Simulation summary

Al4 As1 P3 [R3m, No. 160], under an applied pressure of 6 GPa
functional: r2SCAN
lowest optical phonon at the zone centre (negative if imaginary): 70.23 cm⁻¹
mean lattice thermal conductivity at 300 K: 57.20 W/(m K)
lattice thermal conductivity across the c axis at 300 K: 67.49 W/(m K)
mean lattice thermal conductivity at 300 K with a single isotope of each element: 57.20 W/(m K)

caesium hexafluoroarsenate (CsAsF$_{6}$) [R$\bar{3}$m, No. 166]
functional: WC
lowest optical phonon at the zone centre (negative if imaginary): 36.02 cm⁻¹

Sr4La2AlInO2 [I4/mmm], on the lattice of Ca4La2AlInO2
functional: r2SCAN
lowest optical phonon at the zone centre (negative if imaginary): -37.64 cm⁻¹

cubic perovskite BaMoO$_{3}$, under uniaxial strain of +1% in the [001] direction, other dimensions fixed
functional: PET-OMat-S (machine-learned potential)
lowest optical phonon at the zone centre (negative if imaginary): 122.4 cm⁻¹